GGA-PBE run on AlAs₃GaIn (space group Cm, #8) finished: avg. NN distance at the As site (4 neighbors) = 2.552 Å
GGA-PBE run on As₂O₇Zn₂ (space group C2/m, #12) finished: avg. NN distance at the As site (4 neighbors) = 1.721 Å
GGA-PBEsol run on AlAs₃In₄Sb₂ (space group Cm, #8) finished: avg. NN distance at the As site (4 neighbors) = 2.614 Å
GGA-PBEsol run on InGa2AlAs4 (space group Cm) finished: avg. NN distance at the As site (4 neighbors) = 2.502 Å
r2SCAN meta-GGA run on AsB₄N₃ (space group Cm, #8) finished: avg. NN distance at the As site (4 neighbors) = 1.912 Å
GGA-PBE run on AsOTa (space group P2₁/c, #14) finished: avg. NN distance at the As site (4 neighbors) = 2.716 Å
GGA-PBEsol run on Al₃As₃N₈ (space group Pm, #6) finished: avg. NN distance at the As site (4 neighbors) = 1.833 Å
GGA-PBEsol run on InAsAlN3 (space group P21) finished: avg. NN distance at the As site (4 neighbors) = 2.121 Å
GGA-PBEsol run on Al₃As₆Ga₂In (space group Pm, #6) finished: avg. NN distance at the As site (4 neighbors) = 2.487 Å
GGA-PBEsol run on As₃GaIn₃Sb (space group Pm, #6) finished: avg. NN distance at the As site (4 neighbors) = 2.615 Å
GGA-PBEsol run on ScAsO4 (space group I-4) (remark: doubtful) finished: avg. NN distance at the As site (4 neighbors) = 1.696 Å
GGA-PBEsol run on Al₃AsGa₃N₅ (space group Cm, #8) finished: avg. NN distance at the As site (4 neighbors) = 2.298 Å
GGA-PBE run on As₃F₃Y₄ (space group P2/m, #10) finished: avg. NN distance at the As site (4 neighbors) = 2.887 Å
GGA-PBE run on As₄Ga₃In (space group Cm, #8) finished: avg. NN distance at the As site (4 neighbors) = 2.538 Å
DFT-LDA run on AlAs₂Ga (space group Cm, #8) finished: avg. NN distance at the As site (4 neighbors) = 2.432 Å
GGA-PBE run on AsB₂N (space group Cm, #8) finished: avg. NN distance at the As site (4 neighbors) = 2.049 Å